Compound	Space group	Theory	Absolute RPA energy difference relative to the ZrBeSi-type structure [meV per atom]
cubic MgCuAs	F-43m, No. 216	derived from the RPA on a second structure type (on r2SCAN's orbitals)	38
half-Heusler yttrium platinum bismuth	-	derived from the RPA on a second structure type (on r2SCAN's orbitals)	291
cubic ScRhSe	F-43m, No. 216	derived from the RPA on a second structure type (on r2SCAN's orbitals)	127